{"compound": "As_Ga centre near the interface of Al2O3-capped In0.5Ga0.5As(110)", "system": "9.1 Å toward the In0.5Ga0.5As interior from interface 2, at the lower (110) face of In0.5Ga0.5As against Al2O3, 4 As neighbour shell", "method": "HSE06", "remark": "one site in one model; one charge is only metastable; this method missed its lab check", "(+1/0) charge transition level above the VBM of In0.5Ga0.5As [eV]": 0.53, "thermodynamic transition level (+1/0), energy below the conduction band edge of In0.5Ga0.5As [eV]": -0.01, "trap energy ET − EV for the +1/0 transition, with respect to the a-Al2O3 valence band [eV]": 3.90, "conduction band minimum of amorphous Al2O3 minus the (+1/0) charge transition level [eV]": 1.54}